Simulation summary

Q: What does r²SCAN + Boltzmann transport give for B1 CNb (remark: this method missed its lab check; the mean free path is too short for Boltzmann transport to be reliable)?
A: The phonon-limited resistivity at 295 K is 24.6 μΩ cm, the phonon-limited resistivity at 373 K is 32.2 μΩ cm and the phonon-limited resistivity at 673 K is 59.1 μΩ cm.

Task: estimate the PBEsol + Boltzmann transport with electron-phonon scattering result for B2 AgSc (remark: the same calculation in r2SCAN missed its lab check).
Answer: phonon-limited resistivity at 295 K 21.1 μΩ cm and electron mean free path at 295 K, as ρλ over the phonon-limited resistivity 4.77 nm

Q: What does r²SCAN + Boltzmann transport with electron-phonon scattering give for RhTe (P63/mmc) (remark: this method missed its lab check)?
A: The phonon-limited resistivity at 295 K (along a) is 26.8 μΩ cm, the phonon-limited resistivity at 295 K (along c) is 21.4 μΩ cm, the phonon-limited resistivity at 295 K (from the conductivity's mean over directions) is 24.7 μΩ cm and the electron mean free path at 295 K, as ρλ over the phonon-limited resistivity is 4.28 nm.

Q: What does RPBE + Boltzmann transport with electron-phonon scattering give for Heusler AlAu2Sc (remark: the same calculation in r2SCAN missed its lab check; the phonons aren't converged)?
A: The phonon-limited resistivity at 295 K is 33.4 μΩ cm and the electron mean free path at 295 K, as ρλ over the phonon-limited resistivity is 3.16 nm.

Q: What does r²SCAN + Boltzmann transport with electron-phonon scattering give for NiP2W (P63/mmc) (remark: this method missed its lab check)?
A: The phonon-limited resistivity at 295 K (along a) is 23.2 μΩ cm, the phonon-limited resistivity at 295 K (along c) is 20.9 μΩ cm, the phonon-limited resistivity at 295 K (from the conductivity's mean over directions) is 22.4 μΩ cm and the electron mean free path at 295 K, as ρλ over the phonon-limited resistivity is 9.45 nm.

Q: What does r²SCAN with spin–orbit coupling + Boltzmann transport give for RuSb (Pnma) (remark: the same calculation in r2SCAN missed its lab check; the mean free path is too short for Boltzmann transport to be reliable)?
A: The phonon-limited resistivity at 295 K (along a) is 104 μΩ cm, the phonon-limited resistivity at 295 K (along b) is 37.0 μΩ cm, the phonon-limited resistivity at 295 K (along c) is 76.3 μΩ cm and the phonon-limited resistivity at 295 K (averaged over directions) is 60.3 μΩ cm.

Q: What does r²SCAN + Boltzmann transport with electron-phonon scattering give for BaCd (Pm-3m) (remark: this method missed its lab check)?
A: The phonon-limited resistivity at 295 K is 25.9 μΩ cm and the electron mean free path at 295 K, as ρλ over the phonon-limited resistivity is 6.11 nm.

Q: What does r²SCAN + Boltzmann transport with electron-phonon scattering give for Cr3Si-type Mo3Sn (remark: this method missed its lab check)?
A: The phonon-limited resistivity at 295 K is 17.7 μΩ cm and the electron mean free path at 295 K, as ρλ over the phonon-limited resistivity is 5.56 nm.

Q: What does RPBE + Boltzmann transport with electron-phonon scattering give for CsCl-type MgTl (remark: the same calculation in r2SCAN missed its lab check)?
A: The phonon-limited resistivity at 295 K is 13.9 μΩ cm and the electron mean free path at 295 K, as ρλ over the phonon-limited resistivity is 7.04 nm.

Q: What does PBEsol + Boltzmann transport give for C40 NbSi2 (P6222) (remark: the same calculation in r2SCAN missed its lab check)?
A: The phonon-limited resistivity at 295 K (along a) is 40.7 μΩ cm, the phonon-limited resistivity at 295 K (along c) is 22.1 μΩ cm and the phonon-limited resistivity at 295 K (averaged over directions) is 31.8 μΩ cm.

Q: What does r²SCAN + Boltzmann transport with electron-phonon scattering give for CdPt (P4/mmm) (remark: this method missed its lab check)?
A: The phonon-limited resistivity at 295 K (along a) is 4.47 μΩ cm, the phonon-limited resistivity at 295 K (along c) is 2.67 μΩ cm, the phonon-limited resistivity at 295 K (from the conductivity's mean over directions) is 3.65 μΩ cm and the electron mean free path at 295 K, as ρλ over the phonon-limited resistivity is 30.5 nm.

Q: What does RPBE + Boltzmann transport give for AlB2-type B2Ta (remark: the same calculation in r2SCAN missed its lab check)?
A: The phonon-limited resistivity at 295 K (along a) is 11.8 μΩ cm, the phonon-limited resistivity at 295 K (along c) is 11.7 μΩ cm and the phonon-limited resistivity at 295 K (averaged over directions) is 11.8 μΩ cm.

Q: What does PBEsol + Boltzmann transport give for Al3Pt2 (P-3m1) (remark: the same calculation in r2SCAN missed its lab check)?
A: The phonon-limited resistivity at 295 K (along a) is 5.16 μΩ cm, the phonon-limited resistivity at 295 K (along c) is 9.13 μΩ cm and the phonon-limited resistivity at 295 K (averaged over directions) is 6.04 μΩ cm.

Task: estimate the r²SCAN + Boltzmann transport with electron-phonon scattering result for Pt2CuAl (P4/mmm) (remark: this method missed its lab check).
Answer: phonon-limited resistivity at 295 K (along a) 12.2 μΩ cm, phonon-limited resistivity at 295 K (along c) 9.05 μΩ cm, phonon-limited resistivity at 295 K (from the conductivity's mean over directions) 10.9 μΩ cm and electron mean free path at 295 K, as ρλ over the phonon-limited resistivity 18.7 nm

Task: estimate the PBEsol + Boltzmann transport with electron-phonon scattering result for Heusler LiAg2In (Fm-3m) (remark: the same calculation in r2SCAN missed its lab check).
Answer: phonon-limited resistivity at 295 K 6.87 μΩ cm and electron mean free path at 295 K, as ρλ over the phonon-limited resistivity 13.6 nm

Task: estimate the RPBE + Boltzmann transport with electron-phonon scattering result for LuRh (Pm-3m) (remark: the same calculation in r2SCAN missed its lab check; may not be converged).
Answer: phonon-limited resistivity at 295 K 3.87 μΩ cm and electron mean free path at 295 K, as ρλ over the phonon-limited resistivity 38.5 nm

Q: What does PBEsol + Boltzmann transport give for α-C2SiTi3 (remark: the same calculation in r2SCAN missed its lab check)?
A: The phonon-limited resistivity at 295 K (along a) is 14.1 μΩ cm, the phonon-limited resistivity at 295 K (along c) is 19.0 μΩ cm and the phonon-limited resistivity at 295 K (averaged over directions) is 15.4 μΩ cm.

Q: What does r²SCAN with spin–orbit coupling + Boltzmann transport give for NbRh3 (Pm-3m) (remark: the same calculation in r2SCAN missed its lab check)?
A: The phonon-limited resistivity at 295 K is 8.59 μΩ cm, the phonon-limited resistivity at 373 K is 11.1 μΩ cm and the phonon-limited resistivity at 673 K is 20.8 μΩ cm.

Task: estimate the RPBE + Boltzmann transport with electron-phonon scattering result for CrB-type SiSr (axes c < a < b) (remark: the same calculation in r2SCAN missed its lab check).
Answer: phonon-limited resistivity at 295 K (along a) 50.3 μΩ cm, phonon-limited resistivity at 295 K (along b) 91.1 μΩ cm, phonon-limited resistivity at 295 K (along c) 24.4 μΩ cm, phonon-limited resistivity at 295 K (from the conductivity's mean over directions) 41.8 μΩ cm and electron mean free path at 295 K, as ρλ over the phonon-limited resistivity 8.74 nm